Calculated properties

(2×1) Si(100) with one chlorine atom chemisorbed on each atom of the surface dimers, etch step (*Si)2(*SiCl)SiCl + H2O(g) → (*Si)2SiCl(OH) + *SiHCl (H2O breaking the Si-Si dimer bond), 1.18 nm² cell | rev-vdW-DF2//r2SCAN+rVV10 (remark: r2SCAN+rVV10 missed its lab check on barriers) | E(TS) − E(adsorbed reactants) 1.49 eV | effective activation energy Ea,eff (greatest rise from any state to any later state) 1.49 eV
LiF (100), ligand transfer F* + GaCl3 → Cl* + GaFCl2, which hands Cl to a top Li atom (originally bonded to 5 F), 1.18 nm² cell | rev-vdW-DF2//r2SCAN+rVV10 (remark: r2SCAN+rVV10 missed its lab check on barriers; no saddle was found; the product has a lower form) | forward activation barrier starting from the adsorbed reactant 3.21 eV
α-cristobalite SiO2(101) slab terminated by 4.9 single Si–OH groups per nm² of surface, etch step (*NH)Si(CH3)3 + HCl(g) → *NH2 + SiCl(CH3)3(g) (HCl breaking the last Si-N back bond), 1.63 nm² cell | HSE06-D3(BJ)//r2SCAN+rVV10 (remark: r2SCAN+rVV10 missed its lab check on barriers; a higher saddle may lie on the way; the saddle covers only a later part of the step) | E(TS) − E(adsorbed reactants) 1.14 eV | ΔE‡ measured from the separated reactants 0.20 eV
β-Si3N4(0001) with 6.0 NH2 and 6.0 NH per nm², etch step (*N)2(*NH)SiF + HCl(g) → (*N)(*NH)SiClF + *NH (HCl breaking the Si-N back bond (to *N)), 1.50 nm² cell | r2SCAN+rVV10 (remark: this method missed its lab check on barriers; a higher saddle may lie on the way; the saddle covers only a later part of the step) | forward activation barrier starting from the adsorbed reactant 2.61 eV | energy of the TS referenced to the separated reactants 1.50 eV